Calculated properties

| compound | symmetry | system | theory | result |
|---|---|---|---|---|
| Sr₃ZrTi₂O₉ | Cmmm, no. 65 | biaxial ε∥ = -2.25%, (001) plane | MACE-MPA-0+D3(BJ) (machine-learned potential) | average volume per atom 12.4 Å^3/atom |
| LaBiIn₂O₆ | P3̄m1, no. 164 | biaxial ε∥ = -2.4%, (0001) plane | PBEsol0 | calculated bandgap 2.98 eV |
| ZrPtGe₂ | Pmn2₁, no. 31 | [010], [100] shear strain component = +4.5% | SCAN | calculated bandgap 0.00 eV |
| AuAgSn | R3m | - | PET-OMAD-S (machine-learned potential) | enthalpy of formation 0.05 eV atom⁻¹ |